We ran PBEsol on HoSH in #187 and found that its E_form is -1.53 eV atom⁻¹.
When Pb5BeS3Se3 in #156 is calculated with PET-MAD-S 1.6 (machine-learned potential), the E_form is -0.52 eV atom⁻¹.
When Mo2VSe6 in C2/m is calculated with r2SCAN+rVV10 (remark: doubtful: it includes the strain energy of another functional's geometry), the E_form is -0.67 eV atom⁻¹.
When ScSCl in #59 is calculated with LDA, the E_form is -2.23 eV atom⁻¹.
We ran PET-OMat-S (machine-learned potential) on HfTiPd6 in #123 and found that its E_form is -0.76 eV atom⁻¹.
When NbTi3P2 in #107 is calculated with r2SCAN+SOC, the E_form is -1.07 eV atom⁻¹.
When CsGaTe2 in #40 is calculated with LDA (remark: doubtful: it includes the strain energy of another functional's geometry), the E_form is -0.64 eV atom⁻¹.
When HgZnTe2 in #156 is calculated with HSE06, the E_form is -0.42 eV atom⁻¹.